First-principles data

| compound | space group | system | method | result |
|---|---|---|---|---|
| Bi2 Ga1 Mn1 O6 | #7 | - | r2SCAN+U+rVV10 | formation energy -1.70 eV/atom |
| Li1 Sc1 Te2 | #164 | - | r2SCAN+rVV10 | density 4.99 g/cm³; energy above competing phases -52 meV/atom; cohesive energy 4.11 eV/atom |
| Cr1 O4 Sb1 | #109 | - | DFT-PBE | volume 11.2 Å³/atom |
| Cd3AsSe4I | P63mc | - | r2SCAN+D4 | density 5.43 g/cm³; energy above competing phases 21 meV/atom |
| Al3 Be1 Rh4 | #139 | - | DFT-r2SCAN | density 8.28 g/cm³; energy above competing phases 0 meV/atom; cohesive energy 5.60 eV/atom; states at Fermi level 0.16 per eV per atom |
| Na1 P1 Sr1 | #186 | - | DFT-PBE | formation energy -0.74 eV/atom |
| Co2 O8 Pt3 | #166 | - | r2SCAN+U | largest atomic moment 2.44 μB; magnetisation 0.00 T; lead of parallel spins over the best other order -10 meV per magnetic atom |
| Au1 F7 Mg1 | #74 | - | DFT-r2SCAN | formation energy -1.93 eV/atom |
| ZrMoSi | Pnma | (102) surface | DFT-r2SCAN | surface energy 2.56 J/m2 |
| Bi4 Ni3 U3 | #220 | - | DFT-PBEsol | largest atomic moment 1.91 μB; magnetisation 0.33 T; size of the spin polarisation at Fermi level 100 %; lead of parallel spins over the best other order 26 meV per magnetic atom |
| As2 Ge1 Mn3 Ru3 | #189 | - | DFT-r2SCAN | density 8.68 g/cm³; energy above competing phases -12 meV/atom; cohesive energy 4.64 eV/atom; states at Fermi level 0.12 per eV per atom |
| Be1 Cr1 Mo1 O7 | #1 | - | DFT-r2SCAN | volume 16.2 Å³/atom |